First-principles data

trigonal ScInSb$_2$B$_3$N$_3$Te$_6$ (space group P3, No. 143) by rev-vdW-DF2 -> formation energy from the elements -0.7 eV per atom